bare Cu(111) versus methylated amorphous SiO2 (a model of SiOCH), with 2.8 Si-CH3 and 1.4 OH per nm², initial uptake of bis(ethylcyclopentadienyl)ruthenium after the inhibitor 1,3-dimethylimidazol-2-ylidene (100 Pa; a full layer wherever it stays), precursor at 10 Pa by transition-state theory on optB88-vdW//r²SCAN+rVV10 (no better than guessing on published processes) (remark: r2SCAN+rVV10 missed its lab check on sticking probabilities; first steps on ideal surfaces, not a film's selectivity; one patch of a glass that a learned potential made; the slab may have a lower form; this approach missed its lab check on selectivity; uptake on Cu(111) is rough; uptake on SiOCH may be too high) => log10 of the uptake rate ratio of Cu(111) to SiOCH at 250 °C -6.4, log10 of the uptake rate ratio of Cu(111) to SiOCH at 350 °C -6.1